Calculated properties

r²SCAN+rVV10 predicts that the band of the umbrella of CH3 bonded to N (mixed with the antisymmetric deformation of CH3 bonded to N; 2 modes per cell) at the reacting site after the step SiMe3(NMe2) → SiMe3* + NMe2* on bare α-quartz SiO2(0001), closed by siloxane bridges (1.4 nm² cell) (remark: the product may have lower forms) has a share of the named motion in the band of 72 %.
r2SCAN meta-GGA gives silicon diffusion along the CSL heterointerface of Rh(111) and N-terminated TaN(0001) in the WC structure (domain-matched at 16:13 surface unit cells, 13.9° twist, TaN carrying strains of 1.5% and 1.5%) (remark: this method missed its lab check; an idealized interface) an activation energy including any defect formation (along [-101]) of 1.89 eV, an activation energy including any defect formation (along [1-21]) of 1.89 eV, an activation energy in the easiest direction minus the bulk's of -0.96 eV and an activation energy in the easiest direction minus the bulk's, plus the segregation energy of -1.24 eV.
r²SCAN ΔSCF gives a carbon dopant on a boron site complexed with a magnesium dopant on a boron site (C<sub>B</sub>–Mg<sub>B</sub>) in hexagonal boron nitride (at the measured lattice, charge 0, atom: N with 1 C at 1.30 Å, 1 B at 1.44 Å and 1 Mg at 1.94 Å, 1.3 Å from the defect) (remark: such values missed their lab check) a core-level N 1s binding-energy shift (relative to the perfect crystal) of -0.45 eV, an initial-state part of the N 1s shift (relative to the perfect crystal) of -0.36 eV and a final-state (screening) part of the N 1s shift (relative to the perfect crystal) of -0.09 eV.
rev-vdW-DF2 gives the reaction Hf(NH)F2* → HfNF2* + H* on Hf/N-terminated HfN(100) (remark: this method puts whole depositions too far uphill) a reaction energy (each species adsorbed separately) of 0.15 eV.